Formula & Space group & System & Functional & Remark & Calculated band gap [eV] \\
\hline
BaSr2Tl3Sn3H3 & R3 & - & revM11 & doubtful & 3.5 \\
AlAg & Pmmn & - & GGA-PBEsol & - & 0.0 \\
monoclinic LiYBr$_{4}$ & C2/m & - & r2SCAN+D3(BJ) & - & 3.4 \\
monoclinic InAl$_{7}$N$_{5}$AsP$_{2}$ & Pm & uniaxial strain ∥ [010]: +2% & GW (G₀W₀@HSE06) & - & 1.2 \\
rhombohedral Pd$_{3}$Se$_{2}$ & R32 & at p = 2.5 GPa & HSEsol & - & 0.0 \\
tetragonal ordered AlAs$_{0.5}$Sb$_{0.5}$ & P$\bar{4}$m2 & -1.2% (001) biaxial strain & HSE & - & 1.4 \\
tetragonal Pd$_{4}$Ni & I4/mmm & - & PBEsol+SOC & - & 0.0 \\
orthorhombic Ra$_{2}$Fe$_{4}$AsP$_{3}$ & Amm2 & - & HISS & - & 0.0 \\
cubic KTl$_{2}$AlF$_{6}$ & Fm$\bar{3}$m & - & mBJ & - & 6.2 \\
Sr2CaCu & P4mm & - & HISS & - & 0.0 \\
tetragonal ordered BeSe$_{0.4}$Te$_{0.6}$ & I$\bar{4}$m2 & at p = 6 GPa & sX-LDA & - & 2.0 \\
trigonal Ga$_{5}$AlSb$_{5}$As & P3m1 & - & DFT-LDA & - & 0.0 \\
orthorhombic ordered HgBr$_{1.5}$I$_{0.5}$ & Pmm2 & - & GW (G₀W₀@r2SCAN) & - & 2.5 \\
tetragonal Fr$_{2}$KBiH$_{2}$F$_{4}$ & I4/mmm & - & GGA-PBEsol & - & 2.1 \\
rhombohedral CsYTl$_{2}$I$_{6}$ & R3 & - & HSE & - & 3.8 \\
RbPbI3 & Pnma & - & HSE & - & 3.1 \\